First-principles data

According to HSE06 + SOC, positive charge carriers (holes) in CdZnSeS (space group R3m) has a maximum S²σ/τ at 300 K for abs(S) ≥ 100 μV/K of 4.3 ×10¹⁰ W/(m K² s) and a maximum S²σ/τ at 600 K for abs(S) ≥ 100 μV/K of 15 ×10¹⁰ W/(m K² s).